[BLYP] TaWMo2C4 (P3m1): near-Fermi-level density of states (DOS, window half-width ≈ 0.2 eV) = 0.341 states/eV per atom
[r2SCAN] cubic CaYIr4 (F-43m), +2% biaxial strain in the (001) plane (remark: without LO-TO splitting): ω_max(Γ) = 229 cm-1